Calculated properties

rev-vdW-DF2 predicts that a neutral Se-on-W antisite in WMoSSe3 (P3m1) (24-atom cell) has a calculated largest gap near E_F of 0.268 eV and a calculated electronic gap between occupied and empty levels of 0.000 eV.